DFT results

Crystal, Symmetry, Method, Mean electronic relative permittivity, Long-wavelength refractive index (mean over directions)
Ga2C3N6, R-3c, r2SCAN, 4.224, 2.055